First-principles data

When Mg2SeIBr [#12] is calculated with HSE06+D3(BJ) (remark: doubtful: it includes the strain energy of another functional's geometry), the excess enthalpy over a mechanical mixture of P-3m1 Mg2SeI2 and P-3m1 Mg2SeBr2 is 0.325 meV per atom.